Calculated properties

B₃Nb₂ (#63) / r²SCAN / cell volume per atom: 10.1 A^3/atom